Simulation summary

Q: What does OFR2 give for Ti<sub>2</sub>ReSSe<sub>5</sub> (space group Cm, monoclinic) (on the lattice of Mo2ReSSe5)?
A: The electronic density of states near the Fermi level (within about 0.2 eV) is 0.745 states/eV per atom.

Task: estimate the LAK result for body-centered cubic tantalum metal.
Answer: electronic density of states near the Fermi level (within about 0.2 eV) 1.275 states/eV per atom and mean Fermi speed 5.779 10⁵ m/s